Computed values

Q: What does r2SCAN meta-GGA give for monoclinic Pb3GeO5 (space group P21, monoclinic)?
A: The bulk modulus B0 is 30 GPa.

Task: estimate the r2SCAN meta-GGA result for cubic Zr7Bi (space group Fm-3m, cubic).
Answer: occupation n_4d per Zr atom 3.1, barycentre of the filled part of the Zr 4d band referenced to the Fermi energy -1.36 eV, occupation n_6s per Bi atom 1.6, barycentre of the filled part of the Bi 6s band referenced to the Fermi energy -11.71 eV, occupation n_6p per Bi atom 3.6 and barycentre of the filled part of the Bi 6p band referenced to the Fermi energy -3.63 eV

Q: What does HSE06 hybrid DFT give for monoclinic NpSb2O6 (space group C2/m, monoclinic)?
A: The theoretical minimum direct energy gap is 2.01 eV.

Q: What does r2SCAN meta-GGA give for orthorhombic AgZn2Al (space group Pmmm, orthorhombic)?
A: The formation enthalpy is 0.00 eV/atom.

Task: estimate the r2SCAN meta-GGA result for tetragonal RhPtIn4 (space group P4/mmm, tetragonal).
Answer: shortest Rh–In distance 2.74 Å and shortest Pt–In distance 2.77 Å

Task: estimate the r²SCAN+rVV10 result for monoclinic ordered RuTe1.5Se0.5 (space group Pm, monoclinic).
Answer: modulus of elasticity in shear 30.6 GPa, Young's modulus (Y) 76.7 GPa, Poisson's ratio 0.25, density 7.96 g/cm3, bulk modulus −V(∂P/∂V) 36.9 GPa and universal anisotropy 3.4

Task: estimate the r²SCAN+rVV10 result for monoclinic C6H6Cl2N2Pt (space group P21/c, monoclinic).
Answer: occupation n_5d per Pt atom 8.4, platinum 5d band centre (filled states only, valence band top at zero) -1.76 eV, occupation n_2p per C atom 2.7, carbon 2p band centre (filled states only, valence band top at zero) -5.41 eV, occupation n_2p per N atom 3.6 and nitrogen 2p band centre (filled states only, valence band top at zero) -5.85 eV

Q: What does r2SCAN meta-GGA give for rhombohedral Hf3Rh4Ag (space group R-3m, rhombohedral)?
A: The L* (CIELAB colour) is 70, the colour parameter a* is 3, the CIELAB b* is -2 and the chroma in the CIE L*a*b* colour space is 4.

Q: What does r2SCAN meta-GGA give for Li10Se4S (space group R-3m)?
A: The occupation n_4p per Se atom is 5.4, the selenium 4p band centre (filled states only, valence band top at zero) is -1.35 eV, the occupation n_3p per S atom is 5.4 and the sulfur 3p band centre (filled states only, valence band top at zero) is -1.71 eV.

Task: estimate the r²SCAN+U result for monoclinic YNiF5 (space group C2/c, monoclinic).
Answer: site-averaged Ni spin moment (incl. induced contributions) 2 μ_B

Task: estimate the r²SCAN+rVV10 result for CsSmHgTe3 (space group Cmcm).
Answer: energy offset between the first and second valence bands 0.10 eV

Q: What does r²SCAN+U give for orthorhombic Li2NpO4 (space group Pnma, orthorhombic)?
A: The volume is 11.4 Å³/atom.